bcc La, at 2 GPa by r²SCAN -> DOS within ~0.2 eV of E_F 2.676 states/eV per atom, mean Fermi speed 3.114 10⁵ m/s
orthorhombic Cu₂GeSe₃ (Imm2), +0.5% biaxial strain in the (001) plane by MS2 -> DOS within ~0.2 eV of E_F 0.135 states/eV per atom
GeSi₄C (P3m1) by PBE+SOC -> DOS within ~0.2 eV of E_F 0.051 states/eV per atom
HfC (P6₃/mmc), on the lattice of HfN by LDA -> DOS within ~0.2 eV of E_F 0.233 states/eV per atom